With PBE, we obtain for RbOs<sub>2</sub>O<sub>6</sub> beta-pyrochlore a density of states within about 0.4 eV of the Fermi level of 0.585 states/eV per atom.
With PBEsol+D3(BJ), we obtain for In<sub>3</sub>BP<sub>4</sub> (No. 215) a volume of 21.0 Å³/atom.
With HSE06, we obtain for ordered Hf<sub>0.25</sub>Zr<sub>0.75</sub>O<sub>2</sub> (No. 115) a theoretical band gap of 5.82 eV.
With PBE, we obtain for cubic BaSnO3 (Pm-3m) (-1.2% biaxial strain in the (110) plane) a density of 7.059 g/cm³, a mean distance to the nearest neighbour of 2.241 Å, a shortest distance from Sn to its first shell of neighbours of 2.062 Å, a longest distance from Sn to its first shell of neighbours of 2.082 Å and a strain normal to the (110) plane of 0.717 %. When unstrained BaSnO3 (cubic, Pm-3m) is measured, the density is 7.24 g/cm³ (298 K).
With RPBE, we obtain for Li<sub>3</sub>SbAs<sub>2</sub>Cl<sub>2</sub> (No. 42) (external pressure of 3 GPa) (remark: doubtful) a density of states within about 0.2 eV of the Fermi level of 0.141 states/eV per atom.
Calculations on YFe2Si2 (I4/mmm) with PBEsol yield a bulk modulus of 154 GPa.
With PET-OMat-S (machine-learned potential), we obtain for Pt<sub>4</sub>AgAuIn<sub>2</sub> (No. 123) a lowest optical phonon at the zone centre (negative if imaginary) of 61.30 cm⁻¹.
Calculations on an isolated sheet of MoSe<sub>2</sub> (uniaxially strained by +1% along a shortest lattice vector) with HSE03 yield an ionization energy of 5.65 eV.